Computed values

## Si [P63/mmc], hexagonal-diamond structure, in shear on (0001) along [2-1-10], other stresses relaxed
r²SCAN results
smallest silicon–silicon separation at maximum stress between atoms that were neighbours at zero strain: 2.31 Å
maximum Si-Si distance at maximum stress among pairs that are neighbors at zero strain: 2.41 Å

## HZO [Pc], N_O–N_O center, polar orthorhombic phase, Hf and Zr in alternate (001) planes, charge -1, spin 1/2, on the O site with 2 Hf and 1 Zr at a mean 2.11 Å and the O site with 2 Hf and 2 Zr at a mean 2.19 Å, about C1 symmetry, nucleus: Zr with 5 O at 2.06 to 2.29 Å and 2 N at 2.09 to 2.21 Å, 2.21 Å from the atom with the most spin
DD-PBE0 on HSE06 geometries results
remark: this charge is never the stable one; the isotropic part is numerically unsure by about 3 MHz; the isotropic part lacks core polarization
⁹¹Zr Fermi contact term A_iso: 13.3 MHz

## interface-adjacent As vacancy in the Al2O3/In0.5Ga0.5As(001) heterostructure with a cation-terminated In0.5Ga0.5As surface, 2.0 Å deep in In0.5Ga0.5As, measured from interface 1 (upper cation-terminated (001) face of In0.5Ga0.5As against Al2O3), 2 Ga + 2 In neighbours
TASK results
remark: one site in one model; a metastable level in HSE06; includes a wider rearrangement of the stack; the same calculation in HSE06 missed its lab check
E(+1/0) − EV, with EV of In0.5Ga0.5As: 0.54 eV
E(0/-1) − EV, with EV of In0.5Ga0.5As: 0.53 eV

## MgZn3Se4 [P-43m], Rh_Zn center, alloy with an ordered atomic arrangement
DD-RSH-CAM results
full width at half maximum of the emission band at room temperature for hole capture at charge -1: 0.34 eV

## hafnium monocarbide [Fm-3m], rhenium impurity atoms dissolved, chemical potentials bounded by the elemental phases or spontaneous vacancy formation, competing compounds not considered
r²SCAN results
remark: this method missed its lab check; this route is in doubt
activation energy for Hf-vacancy-mediated diffusion at equilibrium under Hf-rich conditions, referenced to the most stable site: 12.61 eV
C-rich equilibrium activation enthalpy of diffusion via V_Hf, with its most stable site as the zero of energy: 11.17 eV

## Ir(111), with a quarter layer of O in fcc hollows (2×2), C atom (bonded to 2 H and 2 C) of intact adsorbed EtCOOH, coverage 0.98 per nm²
PBEsol ΔSCF on r²SCAN+rVV10 geometries results
remark: not checked against measurements; at best metastable, as a reacted form is lower; the hole is probably overscreened in this small cell
core-level C 1s binding-energy shift (relative to C bonded to 2 H and 2 C in gaseous EtCOOH, after adding the adsorbate-free surface's work function): -0.36 eV

## copper [Fm-3m], Au impurity on the (100) surface, unreconstructed vicinal (9 -1 1) surface, steps along [011], terrace width 11.4 Å, one Au per 7.6 Å of step length, Au substituting for a step-edge Cu atom
PBEsol results
remark: converged only to about 0.04 eV
work function change relative to the clean surface: 0.10 eV

## rhombohedral BTO, Pd_Ba center
HSE06 results
Pd–O nearest-neighbour bond length for charge -1: 2.18 Å
Pd displacement from the ideal lattice site, charge state -1: 0.55 Å
Pd–O nearest-neighbour bond length for charge -2: 2.63 Å
Pd displacement from the ideal lattice site, charge state -2: 0.44 Å

## BCl3 adsorbed on GaN(10-10), with one OH on each top Ga and one H on each top N, coverage 1.01 per nm², intact
RPBE-D3//r²SCAN+rVV10 results
remark: not checked against measurements; at best metastable, as a reacted form is lower in r2SCAN+rVV10; a bond of the surface opens
E_ads (negative for stable adsorption): -1.35 eV

## ZnTe [F-43m], interstitial H, charge -1, C2v symmetry
PBEsol at r²SCAN's lattice results
average H–Zn bond length (2 bonds of the defect H, 64-site supercell, single k-point): 1.739 Å

## oxidation of the Ge-Ge bond of cluster-model germanium, GeH2(OH)-GeH3, by peracetic acid (PAA) with added HF in water, +3 explicit H2O, [preassociated etchant] = 1 M, stepwise oxidation
r²SCAN-D4/SMD//B3LYP-D4 results
remark: this method missed its lab check
ΔGRC relative to isolated reactants (T = 25 °C): 15.1 kJ mol⁻¹
Gibbs energy change at 25 °C on going from the separated reactants to transition state 1 (Ge-O formation accompanied by 2 H transfers): 38.0 kJ mol⁻¹
ΔGIM relative to the sum of the isolated reactants (adduct intermediate, T = 25 °C): 22.2 kJ mol⁻¹
ΔG(isolated reactants → TS2) at 25 °C (Ge-O formation, Ge-Ge and O-O cleavage and 2 H transfers in TS2): 65.5 kJ mol⁻¹
ΔG(separated reactants → product complex) at 25 °C: -361.3 kJ mol⁻¹

## hexagonal lanthana [P-3m1], N_O–Al_La center, charge +2, at a 4-fold site of O, C1 symmetry, atom: the defect's Al, with 3 O and 1 N as neighbours
r²SCAN results
on-site force constant along the stiffest axis (all other atoms fixed): 29.5 eV/Å²
second-largest eigenvalue of the single-atom Hessian (all other atoms frozen): 22.4 eV/Å²
on-site IFC (softest axis, other atoms fixed): 19.3 eV/Å²

## clean (111) surface of aluminum, Co atom (in C5H5Co; bonded to 5 C, and to 4 Al of the surface) of the adsorbed product of the step CoCp2 → Co(C5H5)* + C5H5*, surface concentration Γ = 0.91 nm⁻²
PBEsol ΔSCF on r²SCAN+rVV10 geometries results
remark: its lab check passed, but had no case like this; its calibration, in a metal, may not carry over; the product may have lower forms; less sure for a transition metal in a compound
EB(Co 2p3/2) (EF = 0, calibrated to one experimental line): 778.53 eV

## the product complex of the gas-phase protolysis GaHF2 + H2 → GaH2F + HF, singlet
ωB97X-D3(BJ) results
entropy relative to the separated reactants at 298 K and 1 bar: -106.7 J/(mol K)
bond length d_F–H of the additional bond between the two reacting species: 1.57 Å
Mayer bond order for the additional inter-reactant F-H bond: 0.14
q_Hirshfeld (first reactant fragment): -0.08 e

## amorphous mixed oxide of indium, gallium and zinc in the atomic proportions 3:2:1, O atom (bonded to 3 In at 2.06 to 2.23 Å), pristine, quenched model 8
HSE06 on r²SCAN geometries results
remark: such values missed their lab check; a learned potential made the glass
¹⁷O quadrupolar coupling constant C_Q: 6.15 MHz

## conversion of one adsorbed Si2H6 to 2 adsorbed SiH3 species on the molybdenum (321) surface precovered by N(CH3)2 at an areal density of 3.6 per nm², A = 1.11 nm²
harmonic transition-state theory on RPBE//rev-vdW-DF2 results
remark: an adsorbed state may be short-lived; only a state on top of the layer, and a chemisorbed one may have been missed; it may split as it lands; the layer rearranges into a higher form than its reference, and a lower one may exist; getting through the layer probably has a higher barrier; only an estimate, as no saddle converged; the reactant is unbound in this method, so this means little
log₁₀ of the forward rate constant kf (s⁻¹) at 200 °C: -6.8
log₁₀ of the forward rate constant kf (s⁻¹) at 300 °C: -3.9
log₁₀ of the forward rate constant kf (s⁻¹) at 400 °C: -1.8